B7 Ca9 F2 Li5 O21 in P1
functional: r²SCAN
net magnetization: 0.00 Bohr magnetons per atom